First-principles data

dissociative electron capture by gaseous GeI₃ to give GeI₂ + I⁻ was studied in r2SCAN-D4//ωB97X-D3(BJ) (remark: not checked against measurements), where its thermodynamic threshold energy at 0 K equals -1.77 eV.

Within r2SCAN-D4//ωB97X-D3(BJ), the gas-phase dissociative ionization e⁻ + GeH(vinyl) → GeH⁺ + C2H3 + 2 e⁻ (remark: not checked against measurements) is found to have a thermodynamic threshold energy at 0 K of 10.97 eV.

dissociative electron ionisation of an isolated PF₅ molecule into PF₄⁺, atomic fluorine and 2 outgoing electrons was studied in B2GP-PLYP-D3(BJ)//ωB97X-D3(BJ) (remark: not checked against measurements), where its thermodynamic threshold energy at 0 K equals 13.05 eV.

Within PBE0-D3(BJ)//ωB97X-D3(BJ), the gas-phase dissociative electron attachment e⁻ + VBr2 → VBr⁻ + Br (remark: not checked against measurements; a ground state's spin is unsure) is found to have a thermodynamic threshold energy at 0 K of 3.05 eV.

dissociative electron ionisation of an isolated RuFCl molecule into RuF⁺, atomic chlorine and 2 outgoing electrons was studied in PBE0-D3(BJ)//ωB97X-D3(BJ) (remark: not checked against measurements), where its thermodynamic threshold energy at 0 K equals 12.52 eV.

the gas-phase electron-impact dissociative ionization CH₃CHF₂ + e⁻ → H⁺ + CH₃CF₂ + 2e⁻ (parent molecule: 1,1-difluoroethane) was studied in r2SCAN-D4//ωB97X-D3(BJ), where its thermodynamic threshold energy at 0 K equals 17.62 eV.

Within B2GP-PLYP-D3(BJ)//ωB97X-D3(BJ), the gas-phase EI fragmentation pathway PH₂(NCO) + e⁻ → [PH₂]⁺ + NCO + 2e⁻ (remark: not checked against measurements) is found to have a thermodynamic threshold energy at 0 K of 13.42 eV.

Within B2GP-PLYP-D3(BJ)//ωB97X-D3(BJ), the gas-phase dissociative ionization e⁻ + Ga(NEtMe)3 → Ga(NEtMe)2 + NEtMe⁺ (rearranged) + 2 e⁻ (remark: not checked against measurements) is found to have a thermodynamic threshold energy at 0 K of 8.36 eV.

Within CCSD(T)//ωB97X-D3(BJ), the gas-phase dissociative ionization e⁻ + V(O)Me → VMe⁺ + O + 2 e⁻ (remark: not checked against measurements; a large triples correction; a structure keeps a stray imaginary mode) is found to have a thermodynamic threshold energy at 0 K of 13.47 eV.

Within r2SCAN-D4//ωB97X-D3(BJ), OH⁻ formation from gaseous SiF(OH)₃ by electron-induced ion-pair dissociation, leaving SiF(OH)₂⁺ (remark: not checked against measurements) is found to have a thermodynamic threshold energy at 0 K of 11.58 eV.

Within r2SCAN-D4//ωB97X-D3(BJ), the gas-phase dissociative electron attachment e⁻ + Ge(NHMe)(NEtMe) → Ge(NHMe)⁻ + NEtMe (remark: not checked against measurements; a ground state's spin is unsure) is found to have a thermodynamic threshold energy at 0 K of 2.46 eV.

the gas-phase dissociative ionization e⁻ + CoCp(OH2) → Co(OH2) + Cp⁺ + 2 e⁻ was studied in PBE0-D3(BJ)//ωB97X-D3(BJ) (remark: not checked against measurements), where its thermodynamic threshold energy at 0 K equals 11.42 eV.

Within B2GP-PLYP-D3(BJ)//ωB97X-D3(BJ), the gas-phase dissociative electron attachment e⁻ + Sn(OH)4 → Sn(OH)3 + OH⁻ (remark: not checked against measurements) is found to have a thermodynamic threshold energy at 0 K of 2.00 eV.

Within B2GP-PLYP-D3(BJ)//ωB97X-D3(BJ), the gas-phase dissociative electron attachment e⁻ + GeH(NH2) → GeH + NH2⁻ (remark: not checked against measurements) is found to have a thermodynamic threshold energy at 0 K of 3.11 eV.

Within PBE0-D3(BJ)//ωB97X-D3(BJ), the gas-phase dissociative ionization e⁻ + BF3(NCMe) → BF2(NCMe)⁺ + F + 2 e⁻ (NCMe: acetonitrile) (remark: not checked against measurements) is found to have a thermodynamic threshold energy at 0 K of 12.13 eV.

the gas-phase dissociative electron attachment e⁻ + SiMe2Br2 → SiMe2Br⁻ + Br was studied in CCSD(T)//ωB97X-D3(BJ) (remark: not checked against measurements), where its thermodynamic threshold energy at 0 K equals 2.42 eV.

dissociative electron ionisation of an isolated NiF₂ molecule into NiF⁺, atomic fluorine and 2 outgoing electrons was studied in ωB97M-V//ωB97X-D3(BJ) (remark: not checked against measurements), where its thermodynamic threshold energy at 0 K equals 14.24 eV.

the gas-phase dissociative ionization e⁻ + AlF3(NHMe2) → AlF2(NHMe2) + F⁺ + 2 e⁻ was studied in r2SCAN-D4//ωB97X-D3(BJ) (remark: not checked against measurements), where its thermodynamic threshold energy at 0 K equals 24.56 eV.

Within r2SCAN-D4//ωB97X-D3(BJ), the gas-phase ion-pair formation e⁻ + TaCl → Ta⁺ + Cl⁻ + e⁻ (remark: not checked against measurements; includes a large, rough spin-orbit shift; a ground state's spin is unsure; an atom's spin-orbit lowering may be too small) is found to have a thermodynamic threshold energy at 0 K of 8.12 eV.

Within PBE0-D3(BJ)//ωB97X-D3(BJ), the reaction TiOI(g) + e⁻ → TiO⁺(g) + I⁻(g) + e⁻ (remark: not checked against measurements) is found to have a thermodynamic threshold energy at 0 K of 7.23 eV.

the gas-phase dissociative ionization e⁻ + nPrOH → C2H5 + CH2OH⁺ + 2 e⁻ (parent molecule: 1-propanol) was studied in CCSD(T)//ωB97X-D3(BJ), where its thermodynamic threshold energy at 0 K equals 11.14 eV.

the gas-phase EI fragmentation Si₂H₅(NiPr₂) + e⁻ → [NiPr₂]⁺ (rearrangement ion) + Si₂H₅ + 2e⁻ (parent molecule: (diisopropylamino)disilane) was studied in CCSD(T)//ωB97X-D3(BJ) (remark: not checked against measurements), where its thermodynamic threshold energy at 0 K equals 8.77 eV.

Within PBE0-D3(BJ)//ωB97X-D3(BJ), the gas-phase dissociative ionization e⁻ + IrCp(CO)(NH3) → IrCp(CO) + NH3⁺ + 2 e⁻ (remark: not checked against measurements; a ground state's spin is unsure) is found to have a thermodynamic threshold energy at 0 K of 11.55 eV.

the gas-phase dissociative electron attachment e⁻ + phenol → OPh + H⁻ was studied in r2SCAN-D4//ωB97X-D3(BJ) (remark: not checked against measurements), where its thermodynamic threshold energy at 0 K equals 2.82 eV.

Within PBE0-D3(BJ)//ωB97X-D3(BJ), dissociative electron attachment to gas-phase Ru(allyl) yielding allyl⁻ and Ru (remark: not checked against measurements; an atom's spin-orbit lowering may be too small) is found to have a thermodynamic threshold energy at 0 K of 2.20 eV.

the reaction BF₂(NH₂)(g) + e⁻ → BF(NH₂)⁺(g) + F⁻(g) + e⁻ was studied in B2GP-PLYP-D3(BJ)//ωB97X-D3(BJ) (remark: not checked against measurements), where its thermodynamic threshold energy at 0 K equals 11.07 eV.

Within B2GP-PLYP-D3(BJ)//ωB97X-D3(BJ), the gas-phase dissociative ionization e⁻ + CuCp(NMe3) → Cu(NMe3)⁺ + Cp + 2 e⁻ (remark: not checked against measurements) is found to have a thermodynamic threshold energy at 0 K of 8.90 eV.

Within r2SCAN-D4//ωB97X-D3(BJ), the gas-phase dissociative electron attachment e⁻ + TiCp(NH2) → TiCp⁻ + NH2 (remark: not checked against measurements; a ground state's spin is unsure; an electronic state is unsure) is found to have a thermodynamic threshold energy at 0 K of 3.78 eV.

Within ωB97M-V//ωB97X-D3(BJ), the gas-phase electron-impact dissociative ionization CHF₂Cl + e⁻ → F⁺ + CHFCl + 2e⁻ is found to have a thermodynamic threshold energy at 0 K of 22.50 eV.

Within B2GP-PLYP-D3(BJ)//ωB97X-D3(BJ), the gas-phase dissociative electron attachment e⁻ + MoCl3(NCMe) → MoCl2(NCMe)⁻ + Cl (NCMe: acetonitrile) (remark: not checked against measurements; a ground state's spin is unsure) is found to have a thermodynamic threshold energy at 0 K of 1.33 eV.

the gas-phase dissociative ionization e⁻ + GeMe2F2 → GeMeF2 + CH3⁺ + 2 e⁻ was studied in B2GP-PLYP-D3(BJ)//ωB97X-D3(BJ) (remark: not checked against measurements), where its thermodynamic threshold energy at 0 K equals 13.25 eV.

Within CCSD(T)//ωB97X-D3(BJ), the gas-phase dissociative electron attachment e⁻ + AlMe(SiH3) → Al(SiH3)⁻ + CH3 (remark: not checked against measurements) is found to have a thermodynamic threshold energy at 0 K of 1.31 eV.